Compound & Space group & Case & Theory & Remark & Result & measured \\
\hline
Sn₃PbS₈ & R3̄, #148 & - & r²SCAN & doubtful: the gap is so narrow that the bands may be inverted & hole mass (harmonic mean over directions) 0.195 m_e & - \\
SrYZn & I4/mmm, #139 & - & PBEsol & - & lowest optical phonon at the zone centre (negative if imaginary) 61.80 cm⁻¹ & - \\
Rb2AcYS4 & P2/m & - & TPSSh & - & computed smallest direct gap 3.283 eV & - \\
MoTaV2Ge2 & P4mm & - & PBEsol & without LO-TO splitting & highest zone-center phonon 323 cm-1 & - \\
Rh2O3(II)-type gallia & - & under uniaxial strain of -1% in the [001] direction & DD-r2SCANH & - & computed band gap 5.47 eV & unstrained Ga2O3 (C2/m): band gap 4.9 eV (bulk) \\
Cd3HgSe4 & I-42m & - & Stillinger-Weber (force field) & - & lowest optical phonon at the zone centre (negative if imaginary) 85.99 cm⁻¹ & - \\
Hf₂GeTiO₈ & Cmm2, #35 & in the unit cell of Hf₂ZrTiO₈ & MVS & - & computed smallest direct gap 2.615 eV & - \\
Cs₃TaS₄ & I4̄3m, #217 & - & r²SCAN & without LO-TO splitting & highest zone-center phonon 425 cm-1 & - \\